Computed values

| formula | symmetry | system | method | remark | result |
|---|---|---|---|---|---|
| ZnCd$_3$S$_2$Te$_2$ | P3m1 | neutral vacancy on the Zn sublattice (V$_{\mathrm{Zn}}$), 32-atom supercell | DFT-r2SCAN | doubtful: the result may have an error that comes from the set-up or the analysis | mean outward shift of the defect site's first shell of neighbours -0.086 Å |
| Pt8PdAl2 | C2/m | (100) surface, 13.3 Å film | PET-MAD-S 1.6 (machine-learned potential) | - | surface energy 2.1 J/m2 |
| IrRh5Pt4 | P4/mmm | - | SevenNet-l3i5 (machine-learned potential) | - | shear modulus (Hill average) 78.68 GPa; Young's modulus (Hill average) 214.5 GPa; elastic constant C11 391.7 GPa; elastic constant C12 160.9 GPa; elastic constant C13 226.3 GPa; elastic constant C33 335.6 GPa |
| WNbTa$_2$C$_3$ | R3m | neutral antisite W on the Ta sublattice (W$_{\mathrm{Ta}}$) (3-fold site), 28-atom supercell | r2SCAN+SOC | - | density of states within about 0.4 eV of the Fermi level 0.359 states/eV per atom |
| Cu4TlS3 | P4/mmm | neutral Cu interstitial, 32-atom cell | optB86b-vdW | - | density of states within about 0.4 eV of the Fermi level 0.425 states/eV per atom |
| Cd$_2$BaRb$_2$Se$_2$S$_2$ | Cm | - | DFT-HSE06 | - | volume 33 Å³/atom |
| In₃TeSeS | P3m1 | - | GW (G0W0 from r2SCAN) | - | calculated widest gap near the Fermi level 1.143 eV; calculated gap between filled and empty levels 1.143 eV |
| Al$_2$Ru$_3$La$_5$ | I2$_1$3 | neutral Al interstitial (Al$_{\mathrm{i}}$), 40-atom supercell, elemental reference states | r2SCAN+D3(BJ) | doubtful | formation energy 1.8 eV |
| (110) MnV$_2$Ti$_2$ surface | I4/mmm | film thickness 8.5 Å | v2-sregTM | - | work function 4.8 eV |
| ZrO2 | P42/nmc | Ni substituting for Zr, 1 in 8 | DFT-PBEsol | - | lattice constant a 3.591 Å; lattice constant c 5.079 Å; mean distance from the doped site to its 4 nearest neighbours 1.872 Å; change in volume per atom -1.527 % |
| Zn$_3$Mg$_2$Se$_4$Te | R3m | - | r2SCAN+SOC | doubtful: it includes the strain energy of another functional's geometry | formation energy -1.0 eV/atom |
| ZnNi$_4$U | F$\bar{4}$3m | substitutional Al impurity at the Ni site (Al$_{\mathrm{Ni}}$), 1 out of 16 | optPBE-vdW | - | density of states within about 0.4 eV of the Fermi level 1.659 states/eV per atom |